Relaxed structures from a DFT study of these cases:
- bulk polar (Pca21) ZrO2; stress-free
- bulk rock-salt TiN; stress-free
- a shorted capacitor of polar (Pca21) ZrO2 (001) between Ti-ended TiN(111) electrodes; 8 cation planes thick, rock-salt TiN strained to fit the film, abrupt single-domain model

They can include metastable forms, forms that only their symmetry keeps from distorting, and reference structures, such as a clean host or a free molecule. Many lattices were held, and may come from another functional. Learned potentials proposed many of the starting structures, and made any amorphous part.

A periodic stack of film and electrode (33 N, 93 O, 40 Ti and 48 Zr atoms), relaxed in r2SCAN+rVV10 with its third lattice vector free:
214
Lattice="5.2694 0 0 0 15.1772 0 0.8971 -2.7789 30.0408" pbc="T T T"
Zr 0.008 5.092 0
O 0.954 1.573 0.727
O 3.557 6.027 0.744
O 3.599 11.133 0.792
O 0.973 11.632 0.843
O 0.917 6.662 0.869
O 3.587 1.001 0.959
O 1.548 4.021 1.045
O 4.19 3.603 1.072
O 4.108 8.646 1.054
O 4.101 13.726 1.09
O 1.439 14.154 1.106
O 1.507 9.056 1.184
Zr 0.18 2.547 2.425
Zr 2.824 5.031 2.435
Zr 2.829 10.094 2.442
Zr 0.183 12.735 2.447
Zr 2.817 -0.104 2.488
Zr 0.184 7.731 2.48
O 4.572 6.047 3.245
O 4.567 0.979 3.342
O 1.926 1.554 3.265
O 1.933 6.637 3.294
O 4.592 11.1 3.288
O 1.948 11.71 3.293
O 3.834 3.652 3.673
O 1.197 3.945 3.66
O 3.851 8.718 3.699
O 1.226 9.043 3.747
O 3.865 13.743 3.726
O 1.212 14.074 3.728
Zr 5.156 -0.073 5.039
Zr 2.525 2.609 4.98
Zr 5.161 4.993 4.97
Zr 2.52 7.684 5.015
Zr 5.154 10.062 5.025
Zr 2.517 12.73 5.031
O 3.399 0.954 5.805
O 0.781 1.591 5.798
O 3.412 6.013 5.777
O 0.769 6.651 5.787
O 3.401 11.072 5.811
O 0.771 11.712 5.819
O 1.487 3.98 6.246
O 4.123 3.628 6.251
O 4.109 8.685 6.276
O 1.475 9.038 6.29
O 4.105 13.741 6.294
O 1.475 14.098 6.295
Zr 5.47 2.621 7.54
Zr 2.836 4.987 7.531
Zr 2.831 -0.062 7.568
Zr 5.466 7.671 7.552
Zr 2.827 10.044 7.567
Zr 5.464 12.741 7.574
O 4.6 0.946 8.319
O 1.955 1.609 8.328
O 4.584 6.002 8.324
O 1.96 6.656 8.314
O 4.581 11.073 8.349
O 1.943 11.71 8.358
O 3.877 3.624 8.822
O 1.245 3.985 8.82
O 3.877 8.685 8.829
O 1.24 9.034 8.826
O 3.879 13.749 8.843
O 1.242 14.1 8.842
Zr 5.152 -0.06 10.11
Zr 2.512 2.63 10.099
Zr 5.146 4.977 10.092
Zr 2.52 7.667 10.098
Zr 5.161 10.042 10.105
Zr 2.521 12.749 10.109
O 3.376 0.94 10.839
O 0.748 6.656 10.846
O 0.755 1.618 10.867
O 3.409 6.008 10.895
O 3.414 11.091 10.9
O 0.791 11.692 10.937
O 4.1 3.625 11.392
O 1.463 3.992 11.39
O 4.104 8.694 11.365
O 1.475 9.033 11.351
O 4.106 13.751 11.393
O 1.469 14.099 11.378
Zr 2.832 -0.047 12.644
Zr 5.461 7.657 12.632
Zr 2.821 10.052 12.632
Zr 5.492 2.636 12.662
Zr 2.846 4.973 12.663
Zr 5.471 12.756 12.659
O 1.958 6.684 13.348
O 4.615 0.919 13.36
O 1.966 1.631 13.429
O 4.531 6.049 13.545
O 4.531 11.114 13.475
O 1.881 11.654 13.578
O 1.295 -1.048 13.902
O 3.923 8.704 13.886
O 1.264 9.051 13.865
O 3.925 3.586 13.957
O 1.27 4.037 13.972
O 3.891 13.721 13.951
Zr 2.532 7.695 15.123
Zr 5.091 -0.104 15.165
Zr 5.16 10.063 15.174
Zr 2.45 12.772 15.248
Zr 2.431 2.705 15.263
Zr 5.017 4.908 15.295
O 3.754 1.262 16.009
O 1.095 6.373 15.966
O 1.122 1.288 16.095
O 3.765 11.429 16.245
O 3.758 6.379 16.316
O 1.288 8.839 16.316
O 1.172 -1.254 16.406
O 3.901 8.936 16.394
O 1.131 11.354 16.355
O 3.8 -1.204 16.487
O 1.09 3.806 16.531
O 3.712 3.816 16.539
Zr 2.292 5.302 17.484
Zr 5.08 12.645 17.475
Zr 2.445 0.133 17.599
Zr 5.056 2.142 17.639
Zr 5.22 7.645 17.561
Zr 2.528 10.124 17.569
N 0.666 0.335 18.749
N 3.332 1.761 18.827
N 0.716 6.123 18.828
O 0.764 9.246 18.828
O 0.648 3.27 19.112
O 3.291 4.708 19.114
Ti 1.482 -1.251 20.093
Ti 4.306 0.243 20.05
Ti 1.662 1.682 20.085
Ti 1.576 7.741 20.106
Ti 4.26 9.338 20.101
Ti 4.102 3.182 20.216
Ti 1.481 4.806 20.229
Ti 4.318 6.226 20.163
Ti 1.515 10.773 20.167
Ti 4.139 12.318 20.176
N 5.048 -1.337 21.241
N 2.385 12.333 21.21
N 2.425 0.181 21.278
N 5.064 1.697 21.295
N 2.4 3.23 21.347
N 2.46 6.271 21.296
N 5.096 7.796 21.278
N 2.452 9.306 21.259
N 5.05 10.821 21.256
N 5.045 4.748 21.358
Ti 3.295 -1.336 22.407
Ti 3.301 7.79 22.437
Ti 0.692 12.324 22.443
Ti 5.895 0.168 22.462
Ti 3.277 1.676 22.505
Ti 0.682 3.217 22.482
Ti 3.311 4.776 22.506
Ti 0.677 6.301 22.531
Ti 0.671 9.31 22.468
Ti 3.327 10.816 22.467
N 1.548 -1.348 23.669
N 4.183 0.16 23.68
N 1.535 1.692 23.684
N 4.169 3.224 23.696
N 1.534 4.759 23.712
N 4.178 6.29 23.715
N 1.568 7.803 23.71
N 4.197 9.309 23.705
N 1.556 10.819 23.702
N 4.177 12.324 23.696
Ti 5.062 -1.348 24.908
Ti 2.422 0.171 24.895
Ti 5.063 1.707 24.907
Ti 2.409 3.251 24.924
Ti 5.036 4.739 24.942
Ti 2.442 6.273 24.943
Ti 5.054 7.795 24.959
Ti 2.431 9.307 24.958
Ti 5.072 10.83 24.969
Ti 2.424 12.319 24.965
N 3.306 -1.335 26.136
N 5.954 0.166 26.054
N 3.311 1.7 26.061
N 5.906 3.22 26.107
N 3.267 4.751 26.134
N 5.912 6.266 26.143
N 5.939 12.333 26.141
N 3.337 7.808 26.151
N 5.983 9.289 26.192
N 3.313 10.828 26.166
Ti 1.561 1.676 27.144
Ti 1.493 -1.293 27.234
Ti 4.235 0.197 27.159
Ti 4.125 3.218 27.206
Ti 1.484 4.727 27.241
Ti 1.608 7.723 27.229
Ti 4.231 9.333 27.222
Ti 4.113 6.257 27.256
Ti 1.581 10.833 27.297
Ti 4.225 12.359 27.292
O 2.448 0.252 28.366
O 5.081 1.697 28.392
O 5.027 -1.21 28.533
O 2.355 3.203 28.486
O 4.93 4.689 28.463
O 2.318 6.138 28.557
Zr 3.555 -0.281 30.023
Zr 3.43 4.864 29.977
Zr 6.119 7.375 29.998
Zr 3.439 9.926 30.015
Zr 6.071 12.381 29.962

A periodic stack of film and electrode (33 N, 93 O, 40 Ti and 48 Zr atoms), relaxed in r2SCAN+rVV10 with its third lattice vector free:
214
Lattice="5.2694 0 0 0 15.1772 0 -1.2405 -2.2448 30.051" pbc="T T T"
Zr 2.59 7.692 0.003
O 0.84 11.691 0.627
O 3.484 11.086 0.737
O 3.401 0.965 0.799
O 0.755 1.629 0.837
O 3.524 6.093 0.832
O 0.869 6.612 0.76
O 1.411 14.143 1.034
O 4.04 3.608 1.07
O 1.437 9.076 1.08
O 1.437 3.987 1.248
O 4.079 8.695 1.23
O 4.06 13.709 1.176
Zr 0.155 12.681 2.389
Zr 2.747 -0.072 2.457
Zr 0.112 2.629 2.499
Zr 2.804 5.006 2.459
Zr 0.157 7.64 2.465
Zr 2.797 10.037 2.458
O 4.545 11.065 3.242
O 1.911 11.696 3.212
O 4.489 0.962 3.276
O 1.851 1.56 3.303
O 4.565 6.014 3.299
O 1.92 6.647 3.267
O 3.805 3.635 3.721
O 1.189 9.024 3.702
O 3.798 13.746 3.721
O 1.152 14.056 3.669
O 1.177 3.963 3.776
O 3.823 8.686 3.751
Zr -0.173 -0.088 4.986
Zr 2.456 2.601 5.02
Zr -0.158 4.974 5.044
Zr 2.48 7.664 5.022
Zr -0.162 10.029 5.008
Zr 2.471 12.721 4.984
O 3.354 0.935 5.796
O 0.712 1.577 5.807
O 3.35 5.997 5.807
O 0.721 6.648 5.798
O 3.347 11.05 5.766
O 0.715 11.704 5.767
O 4.058 3.606 6.295
O 1.426 3.963 6.313
O 4.064 8.674 6.295
O 1.426 9.031 6.275
O 4.062 13.728 6.274
O 1.429 14.085 6.258
Zr 2.785 -0.087 7.546
Zr 0.152 12.725 7.539
Zr 0.156 2.598 7.568
Zr 2.792 4.969 7.572
Zr 0.153 7.664 7.562
Zr 2.788 10.037 7.551
O 4.538 0.931 8.338
O 1.91 1.584 8.34
O 4.552 5.988 8.336
O 1.914 6.648 8.332
O 4.548 11.049 8.31
O 1.911 11.712 8.313
O 3.834 8.673 8.837
O 1.201 9.03 8.826
O 3.833 13.728 8.826
O 1.195 14.086 8.826
O 3.842 3.61 8.85
O 1.207 3.964 8.853
Zr -0.164 -0.085 10.1
Zr 2.479 2.606 10.113
Zr -0.153 4.965 10.114
Zr 2.476 7.663 10.102
Zr -0.165 10.031 10.095
Zr 2.467 12.732 10.093
O 3.352 0.933 10.884
O 0.721 1.585 10.884
O 3.357 5.99 10.881
O 0.716 6.645 10.871
O 3.338 11.051 10.857
O 0.707 11.708 10.867
O 4.073 3.612 11.402
O 1.438 3.962 11.402
O 4.057 8.674 11.384
O 1.418 9.026 11.361
O 4.051 13.73 11.371
O 1.422 14.085 11.389
Zr 0.163 7.658 12.648
Zr 2.777 10.024 12.628
Zr 0.144 12.741 12.635
Zr 2.799 -0.08 12.662
Zr 0.181 2.593 12.662
Zr 2.817 4.974 12.658
O 4.566 0.904 13.415
O 1.932 6.67 13.399
O 4.507 11.066 13.418
O 1.913 1.584 13.477
O 4.546 5.997 13.473
O 1.862 11.683 13.453
O 3.867 8.66 13.933
O 1.229 9.058 13.901
O 3.858 13.692 13.927
O 1.228 14.103 13.947
O 3.89 3.57 13.955
O 1.254 4.006 13.953
Zr -0.224 -0.145 15.22
Zr -0.226 4.886 15.248
Zr 2.422 7.713 15.191
Zr -0.26 10.043 15.189
Zr 2.348 12.722 15.217
Zr 2.407 2.696 15.254
O 3.736 1.275 16.048
O 1.108 6.305 16.033
O 1.137 1.242 16.19
O 3.781 6.347 16.18
O 1.035 11.341 16.218
O 3.669 11.402 16.151
O 1.05 8.832 16.343
O 3.663 13.918 16.385
O 1.093 3.774 16.516
O 3.728 3.816 16.518
O 3.762 8.9 16.484
O 1.099 13.859 16.51
Zr 2.493 0.083 17.55
Zr -0.167 2.25 17.541
Zr 2.472 5.359 17.535
Zr -0.128 7.514 17.538
Zr 2.325 10.068 17.554
Zr -0.357 12.629 17.563
O 3.476 1.675 18.834
O 0.858 5.951 18.831
O 3.775 10.861 18.857
O 1.129 12.017 18.905
O 0.881 3.149 19.074
O 3.519 4.479 19.076
Ti -0.81 0.014 19.988
Ti 1.856 7.638 19.966
Ti 1.825 1.551 20.131
Ti -0.801 6.086 20.12
Ti -0.746 9.167 20.135
Ti 1.879 13.645 20.149
Ti 1.95 10.702 20.233
Ti -0.677 12.139 20.237
Ti 4.387 3.1 20.251
Ti 1.751 4.54 20.25
N 2.713 6.116 21.246
N 0.126 7.628 21.233
N 2.784 9.127 21.236
N 0.132 -1.472 21.252
N 2.746 0.025 21.253
N 0.065 1.528 21.25
N 2.672 3.052 21.347
N 0.039 4.595 21.345
N 0.166 10.617 21.288
N 2.799 12.201 21.298
Ti 3.651 -1.464 22.424
Ti 0.965 0.024 22.433
Ti 3.612 7.632 22.425
Ti 1.039 9.11 22.416
Ti 3.585 1.519 22.48
Ti 0.965 3.061 22.498
Ti 3.616 4.587 22.508
Ti 0.957 6.142 22.459
Ti 3.671 10.657 22.494
Ti 1.03 12.17 22.505
N 1.868 -1.48 23.693
N -0.784 0.022 23.688
N 1.842 1.536 23.701
N -0.798 3.063 23.705
N 1.844 4.606 23.711
N -0.771 6.118 23.7
N 1.874 7.619 23.679
N -0.741 9.121 23.68
N 1.888 10.634 23.689
N -0.757 12.184 23.692
Ti 0.084 -1.482 24.933
Ti 2.727 0.01 24.943
Ti 0.096 1.55 24.884
Ti 2.705 3.069 24.935
Ti 2.762 6.13 24.911
Ti 0.138 7.618 24.925
Ti 2.733 9.129 24.933
Ti 0.115 10.656 24.917
Ti 2.763 12.16 24.904
Ti 0.106 4.574 24.96
N 3.586 -1.497 26.128
N 0.933 0.026 26.136
N 3.59 1.527 26.097
N 0.998 3.098 26.125
N 3.65 4.602 26.134
N 1.009 6.116 26.147
N 3.639 7.636 26.122
N 1 9.124 26.118
N 3.652 10.631 26.105
N 0.974 12.169 26.107
Ti 1.772 1.571 27.249
Ti -0.753 2.954 27.172
Ti -0.692 9.145 27.194
Ti 1.901 10.696 27.172
Ti -0.85 12.187 27.222
Ti 1.847 -1.595 27.284
Ti -0.817 0.061 27.288
Ti 1.963 4.652 27.258
Ti -0.842 6.134 27.301
Ti 1.915 7.597 27.308
O 2.616 0.032 28.447
O 2.795 3.019 28.36
O 0.028 -1.47 28.489
N 2.67 12.083 28.497
N 0.049 1.582 28.553
N 2.787 6.148 28.565
Zr 1.125 0.316 29.975
Zr 3.994 2.757 30.045
Zr 3.86 7.763 29.955
Zr 1.322 10.449 29.993
Zr 3.832 12.925 30.044
